Within r2SCAN meta-GGA, Sr17MnCu18P18 (P3m1, no. 156) is found to have a theoretical density of 4.86 g/cm³, an energy above the lowest-energy combination of other phases of 24 meV atom⁻¹, a crystal binding energy relative to isolated atoms of 3.96 eV/atom and an electronic DOS g(EF) of 0.06 per eV per atom.
Within r2SCAN meta-GGA, Mn3Pd5Sn2 (R-3m, no. 166) is found to have a modulus of rigidity of 29 GPa and an E-modulus of 81 GPa.
Li2FeScO4 (Imma) was studied in r2SCAN+U, where its magnetization M equals 0.00 μB/atom.
Within r2SCAN+rVV10, Ag2HgSnTe3S (Cm, no. 8) is found to have a theoretical density of 6.44 g/cm³, an energy above the lowest-energy combination of other phases of 46 meV atom⁻¹ and a crystal binding energy relative to isolated atoms of 2.81 eV/atom.
AgCuHgGeTe4 (I-4, no. 82) was studied in HSE06 hybrid DFT, where its mean atomic volume equals 30.5 Å³/atom.
Zr2Ni2Hg (P4/mbm, no. 127) was studied in r2SCAN meta-GGA, where its modulus of rigidity equals 55 GPa and its E-modulus equals 147 GPa.
Zr12Sn3RuO32 (R3m) was studied in r2SCAN meta-GGA, where its theoretical density equals 6.40 g/cm³, its energy above the lowest-energy combination of other phases equals 69 meV atom⁻¹ and its crystal binding energy relative to isolated atoms equals 6.81 eV/atom.
Ag2GaBSe4 (I-4, no. 82) (temperature: 300, carriers: electrons, doping: 19) was studied in r2SCAN's bands with HSE06's correction to the gap (with spin-orbit coupling), where its computed SOC-corrected band gap equals 1.90 eV.